Computed values

Ag8BC3 (Pm-3m, #221) by mBEEF (remark: doubtful: the cell and its end members may not have kept one structure) => energy of mixing from Ag2B and Ag2C in the Fm-3m structure -1.373 meV/atom